First-principles data

crystal & symmetry & system & method & remark & directional harmonic mean hole mass ⟨1/m$_h$*⟩⁻¹ [m_e] \\
\hline
Mg$_2$ZnCl$_6$ & C2/m & - & GLLB-SC & doubtful & 2.425 \\
K$_2$MgSnF$_6$ & C2/m & - & r2SCAN+rVV10 & doubtful & 2.174 \\
PbMg3S4 & R3m & - & GGA-PBE & doubtful & 2.064 \\
Sr$_2$SnS$_4$ & Ama2 & +2.4% (010) biaxial strain, out-of-plane dimension fixed & mBJ & - & 1.374 \\